At the r²SCAN+U level, monoclinic In2Hf3O9 (space group C2) shows an E_f of -3.1 eV atom⁻¹. At the r²SCAN+rVV10 level, CsCaBr2Cl (space group P4/mmm) shows a net magnetization of 0.0 Bohr magnetons per atom. At the GGA-PBE level, TiPt3 (space group P63/mmc) shows a shear modulus G of 91.1 GPa and an elastic modulus (E) of 242 GPa. According to r2SCAN meta-GGA, HfCoSi (space group Pnma) has a largest atom-resolved magnetic moment of 0.80 μB, a μ_0M_s of 0.22 T, an unsigned degree of spin polarisation at E_F of 16 % and an energy of the lowest non-ferromagnetic order relative to the ferromagnetic state of 18 meV per magnetic atom. According to r²SCANh, monoclinic Li5CuO3 (space group P2/m) has an E_f of -1.7 eV atom⁻¹. At the r2SCAN meta-GGA level, trigonal BaSb2O6 (space group P-31m) shows a calculated E_gap of 3.8 eV. According to r²SCAN+U, LiNiMn2F7 (space group P-1) has a net magnetization of 0.7 Bohr magnetons per atom. At the r2SCAN meta-GGA level, CrReB (space group P4/mbm) shows a calculated E_gap of 0.0 eV. According to PBE force theorem, cubic Rb2HgNiF6 (space group Fm-3m) (transition: Néel) has a Curie-Weiss temperature Θ_CW from force-theorem exchange parameters of -207 K, a magnon bandwidth from the magnetic force theorem of 48 meV and a spin-wave velocity (magnetic force theorem) of 31.5 km/s. According to r²SCAN+U, with Eu²⁺ and U = 5 eV, orthorhombic EuCO3 (space group Pmmn) has an energy position of the first unoccupied 4f state from r²SCAN+U of 12.4 eV and a top of the occupied 4f states (r2SCAN+U) of 1.6 eV. According to r²SCAN+U, HgNiO2 (space group R-3m) has a largest atom-resolved magnetic moment of 1.69 μB, a μ_0M_s of 0.00 T and an energy of the lowest non-ferromagnetic order relative to the ferromagnetic state of -14 meV per magnetic atom. At the PBEsol+DMFT at 600 K, paramagnetic level, orthorhombic Ca2CoVO5 (space group Ima2) (double counting: following, kelvin: 600) shows a paramagnetic bandgap E_g calculated with DMFT of 0.3 eV, a largest long-lived local moment along one axis in paramagnetic DMFT of 2.8 μB and a largest instantaneous local magnetic moment along one axis from DMFT of 2.87 μB. At the r2SCAN meta-GGA level, LiIrSi (space group P4/nmm) shows an average volume per atom of 16 Å^3/atom. According to r²SCAN+rVV10, ThCr2Si2-type SrRh2As2 has an incompressibility of 89 GPa. At the r2SCAN meta-GGA level, orthorhombic Li3AuO2 (space group Ibam) shows a net magnetization of 0.0 Bohr magnetons per atom. At the r2SCAN meta-GGA level, trigonal La2CoN (space group P-3m1) shows an average volume per atom of 22 Å^3/atom. According to r2SCAN meta-GGA, tetragonal LuBiGeWO8 (space group I-4) has a net magnetization of 0.0 Bohr magnetons per atom. According to GGA-PBE, monoclinic Lu2Hf3O9 (space group Cm) has an E_f of -3.4 eV atom⁻¹. At the r2SCAN meta-GGA level, layered perovskite Sr2MoO4 shows a mass density of 5.61 g/cc, a formation energy ΔE_cp relative to the most competing phases of -7 meV/atom, an atomisation energy per atom of 5.69 eV atom⁻¹ and a DOS at E_F of 0.14 per eV per atom. According to G₀W₀@r²SCAN, before the exciton, cubic Na2WO4 (space group Fd-3m) has a calculated fundamental gap from G0W0 without electron–hole interaction of 7.79 eV. According to r2SCAN meta-GGA, orthorhombic TbCuZn (space group Imm2) (remark: 4f moments left out) has a net magnetization of 0.0 Bohr magnetons per atom. At the r2SCAN meta-GGA level, monoclinic Na2UTcO6 (space group P2_1/c) shows a calculated min. direct gap of 0.70 eV. At the GGA-PBE level, hexagonal Fe6SiP2 (space group P-6) shows an E_f of -0.4 eV atom⁻¹. At the r2SCAN meta-GGA level, monoclinic Ba4Gd2Co2O11 (space group Cm) shows a mass density of 6.03 g/cc and an atomisation energy per atom of 5.62 eV atom⁻¹.